At the r2SCAN meta-GGA level, Mg2AgAu3 (P4/mmm) shows a DOS(EF) of 0.27 per eV per atom.
At the r2SCAN meta-GGA level, Zn5Zr4Mg (P4/mmm, tetragonal) shows a dNN(Mg–Zn) of 2.85 Å and a dNN(Zr–Zn) of 2.85 Å.
According to r2SCAN meta-GGA, Ir3NiY2 (R-3m, rhombohedral) has a modulus of elasticity in shear of 79.2 GPa, an elastic modulus (E) of 209 GPa, a Poisson coefficient of 0.32, a ρ of 13.2 g/cm^3, a B of 192 GPa and a universal elastic anisotropy (AU) of 0.27.
According to r2SCAN+rVV10, Ba6PTe2Br3 (C2/m, monoclinic) has a mean Bader basin volume V_Bader of Ba of 30.5 Å3, a mean Bader basin volume V_Bader of P of 43.9 Å3, a mean Bader basin volume V_Bader of Te of 52.9 Å3 and a mean Bader basin volume V_Bader of Br of 41.7 Å3.
At the r2SCAN meta-GGA level, Cu3SbS2 (C2/m, monoclinic) shows a Cu 3d PDOS at EF (states/eV/Cu atom) of 0.35, a Sb 5s PDOS at EF (states/eV/Sb atom) of 0.026, a Sb 5p PDOS at EF (states/eV/Sb atom) of 0.70 and a S 3p PDOS at EF (states/eV/S atom) of 0.55.
At the r2SCAN meta-GGA level, Cu3Pt5 (R-3m, rhombohedral) shows an interband ε2 at 3 eV of 10 and an interband ε2 at 5 eV of 4.9.
At the r2SCAN+U level, Mn3MgO7 (R-3, rhombohedral) shows an electron effective mass in the ab plane of 1.6 mₑ and an electron effective mass along [001] of 2.8 mₑ.
At the r2SCAN meta-GGA level, Ru2CaBaSi2 (P4mm, tetragonal) shows a Re εr at 633 nm wavelength of 5.1 and an imaginary part of the dielectric constant at a wavelength of 633 nm of 10.
At the r2SCAN with spin–orbit coupling level, CaZnAs (C2/m) shows a valence-band spin splitting Δv of 0.00 meV, a VB spin-splitting coefficient α of 0.00 eV Å, a spin splitting ΔCB of 0.00 meV and a spin-splitting strength α in the conduction band of 0.00 eV Å.
According to r2SCAN meta-GGA, In3CuP2S2 (P-4m2, tetragonal) has a DOS effective mass md* of the conduction band of 0.076 mₑ, an effective conduction band density of states (300 K) of 5.2e+17 cm⁻³, an energy of the next conduction band above the lowest one of 1.31 eV, a hole effective mass mh* of 1.2 mₑ, a mdh* of 2.2 mₑ and an effective density of states at the valence band edge at 300 K of 8e+19 cm⁻³.
At the r2SCAN meta-GGA level, FePt2 (I41/amd) shows a DOS at EF with SOC of 0.66 per eV per atom and a cohesive energy with SOC of 5.25 eV per atom.
At the r2SCAN+U level, Fe4P3O12 (C2/c, monoclinic) shows an electron effective mass along [001] of 19 mₑ.
At the r2SCAN meta-GGA level, AgLaSbH (P4/nmm, tetragonal) shows a DOS at EF with SOC of 0.015 per eV per atom.
At the HSE06 hybrid DFT level, PtFr3O4 (I4/mmm, tetragonal) shows a max. abs. magnetic moment per Pt atom (within atomic spheres) of 0.90 μ_B and a max. abs. magnetic moment per O atom (within atomic spheres) of 0.40 μ_B.
At the r2SCAN meta-GGA level, WY2C2 (P42/mnm, tetragonal) shows a dNN(W–C) of 2.09 Å and a dNN(Y–C) of 2.43 Å.
At the r2SCAN meta-GGA level, CaAu4Zn2 (I4/mmm) shows a free-carrier plasma energy without interband screening of 5.85 eV, a −ε1/ε2 at 633 nm of 0.72, a solar absorptance of an opaque sample of 30 %, a fraction of daylight transmitted by a 10-nm-thick film of 24 %, a spectral width of the indefinite-permittivity range of 0.00 eV and an average interband ε₂ between 800 and 2500 nm of 31.
According to r2SCAN+rVV10, C11H9F3RuS (P-1, triclinic) has an energy offset between the first and second valence bands of 0.00 eV.
At the r2SCAN meta-GGA level, Y3Rh7Pd2 (R-3m) shows a mean Bader basin volume V_Bader of Y of 14.7 Å3, a mean Bader basin volume V_Bader of Rh of 18.4 Å3 and a mean Bader basin volume V_Bader of Pd of 17.4 Å3.
At the r2SCAN meta-GGA level, RuPuSi (Pnma, orthorhombic) shows a theoretical bandgap of 0.0 eV.
At the r2SCAN meta-GGA level, Ga3Hf (I4/mmm, tetragonal) shows a mean Bader basin volume V_Bader of Hf of 14.8 Å3 and a mean Bader basin volume V_Bader of Ga of 17.3 Å3.
At the r2SCAN meta-GGA level, Zn4AuZr5 (P4/mmm, tetragonal) shows a Re εr at 633 nm wavelength of 1.5 and an imaginary part of the dielectric constant at a wavelength of 633 nm of 24.
At the r2SCAN+U level, rubinite (Ti2Ca3Si3O12) shows a DOS effective mass md* of the conduction band of 17 mₑ, an effective conduction band density of states (300 K) of 1.8e+21 cm⁻³, an energy difference from the first conduction band to the next with the same spin of 0.00 eV, a hole effective mass mh* of 26 mₑ, a mdh* of 10 mₑ and an effective density of states at the valence band edge at 300 K of 8.3e+20 cm⁻³.
At the r2SCAN meta-GGA level, CaNi5Ga2 (Immm) shows a reflectivity at 450 nm of 56 %, a reflectivity at 550 nm of 62 %, a reflectivity at 633 nm of 65 % and a reflectivity at 650 nm of 65 %.
According to r2SCAN meta-GGA, VInMgS4 (Imma, orthorhombic) has an electric field gradient Vzz at Mg of -0.31 ×10²¹ V/m², an asymmetry parameter η of the Mg EFG tensor of 0.56, a Mg NQCC (absolute value) of 1.48 MHz, a highest ν_NQR(Mg) of 0.420 MHz, an electric field gradient Vzz at In of 7.17 ×10²¹ V/m² and an asymmetry parameter η of the In EFG tensor of 0.14.